DFT results

B4 Co2 Mo1 (space group Immm) | TASK (remark: not checked against measurements) | Fermi surface area summed over both spins: 20.9 Å⁻² | mean Fermi velocity: 4.87 ×10⁵ m/s | density of states at the Fermi level: 0.242 states/(eV atom)
HfOsGe (space group P-62m) | RPBE (remark: not checked against measurements; the lattice has imaginary phonons at 295 K in one or more functionals) | Fermi surface area summed over both spins: 18.6 Å⁻² | mean Fermi velocity: 5.25 ×10⁵ m/s | density of states at the Fermi level: 0.429 states/(eV atom)